compound & symmetry & functional & result & measured \\
\hline
barium tin titanium oxide Ba$_{2}$SnTiO$_{6}$ & Amm2 & DFT-PBE & density 6.290 g/cm³; avg. NN distance r$_{NN}$ 2.145 angstrom; unit-cell edge length a 8.139 angstrom; cell length b 5.885 angstrom; c lattice constant 5.922 angstrom; average of the 5 shortest interatomic distances from the Ba site 2.881 angstrom & - \\
ordered Si$_{0.5}$Sn$_{0.5}$ & P6$_{3}$mc & DFT-PBE & density 4.365 g/cm³; avg. NN distance r$_{NN}$ 2.624 angstrom; unit-cell edge length a 4.279 angstrom; c lattice constant 7.042 angstrom; min. NN distance for Sn 2.624 angstrom & - \\
hafnium tungsten carbide HfWC$_{2}$ & P4/mmm & DFT-PBE & density 14.13 g/cm³; avg. NN distance r$_{NN}$ 2.237 angstrom; unit-cell edge length a 3.185 angstrom; c lattice constant 4.473 angstrom; average of the 6 shortest interatomic distances from the W site 2.247 angstrom & - \\
ordered In$_{0.5}$Al$_{0.5}$Sb & R3m & DFT-PBEsol & density 5.020 g/cm³; avg. NN distance r$_{NN}$ 2.706 angstrom & - \\
tantalum tungsten nitride TaWN$_{2}$ & Imm2 & DFT-PBE & density 15.32 g/cm³; avg. NN distance r$_{NN}$ 2.207 angstrom; unit-cell edge length a 2.924 angstrom; cell length b 5.777 angstrom; c lattice constant 5.041 angstrom; average of the 6 shortest interatomic distances from the W site 2.221 angstrom & - \\
SrGa$_{2}$ intermetallic & P6/mmm & DFT-PBEsol & density 5.017 g/cm³; avg. NN distance r$_{NN}$ 2.791 angstrom; unit-cell edge length a 4.291 angstrom; c lattice constant 4.712 angstrom; average of the 12 shortest interatomic distances from the Sr site 3.419 angstrom & a = 4.344, c = 4.732 Å (AlB2 type) \\
cesium tantalum niobium sulfide Cs$_{2}$TaNbS$_{6}$ & Fm$\bar{3}$m & DFT-PBE & density 5.058 g/cm³; avg. NN distance r$_{NN}$ 2.668 angstrom; unit-cell edge length a 9.869 angstrom; average of the 12 shortest interatomic distances from the Cs site 3.489 angstrom & - \\
δ-TiH$_{2}$ & - & DFT-PBE & density 3.831 g/cm³; avg. NN distance r$_{NN}$ 1.915 angstrom; unit-cell edge length a 4.422 angstrom; average of the 8 shortest interatomic distances from the Ti site 1.915 angstrom & density = 3.752 g/cm³ (fcc), a = 4.454 Å (high-temperature form, above 37 C) \\
scandium indium telluride Sc$_{2}$In$_{2}$Te$_{3}$ & R$\bar{3}$m & PBE+D3(BJ) & density 5.647 g/cm³; avg. NN distance r$_{NN}$ 2.951 angstrom; unit-cell edge length a 4.050 angstrom; c lattice constant 43.60 angstrom; average of the 12 shortest interatomic distances from the In site 3.617 angstrom & - \\
W3HfSe6Te2 & Pmm2 & PBE+D3(BJ) & density 9.247 g/cm³; avg. NN distance r$_{NN}$ 2.598 angstrom; unit-cell edge length a 3.403 angstrom; cell length b 13.05 angstrom; c lattice constant 5.900 angstrom; average of the 6 shortest interatomic distances from the Hf site 2.693 angstrom & - \\
Sn3Si & R3m & DFT-PBE & density 4.939 g/cm³; avg. NN distance r$_{NN}$ 2.695 angstrom; unit-cell edge length a 4.495 angstrom; c lattice constant 22.15 angstrom; average of the 4 shortest interatomic distances from the Sn site 2.783 angstrom & - \\
CoSi & Pnma & DFT-PBEsol & density 6.408 g/cm³; avg. NN distance r$_{NN}$ 2.257 angstrom; unit-cell edge length a 5.281 angstrom; cell length b 2.871 angstrom; c lattice constant 5.950 angstrom; min. NN distance for Co 2.257 angstrom & CoSi (P213): density = 6.56 g/cm³ (300 K) \\
Au4CoAgSn6 & P3m1 & DFT-PBEsol & density 10.85 g/cm³; avg. NN distance r$_{NN}$ 2.722 angstrom; unit-cell edge length a 4.224 angstrom; c lattice constant 16.52 angstrom; average of the 8 shortest interatomic distances from the Co site 2.623 angstrom & - \\
magnesium cadmium mercury selenide MgCd$_{2}$HgSe$_{4}$ & Amm2 & DFT-PBE & density 5.423 g/cm³; avg. NN distance r$_{NN}$ 2.648 angstrom; unit-cell edge length a 4.370 angstrom; cell length b 8.706 angstrom; c lattice constant 12.32 angstrom; average of the 4 shortest interatomic distances from the Se site 2.671 angstrom & - \\
HgSWO$_{6}$ & P$\bar{4}$2$_{1}$m & rev-vdW-DF2 & density 6.809 g/cm³; avg. NN distance r$_{NN}$ 1.771 angstrom; unit-cell edge length a 5.477 angstrom; c lattice constant 8.334 angstrom; average of the 4 shortest interatomic distances from the S site 1.963 angstrom & - \\
TaSiC2 & P63mc & DFT-PBEsol & density 7.931 g/cm³; avg. NN distance r$_{NN}$ 1.957 angstrom; unit-cell edge length a 3.204 angstrom; c lattice constant 10.98 angstrom; average of the 4 shortest interatomic distances from the Ta site 2.073 angstrom & - \\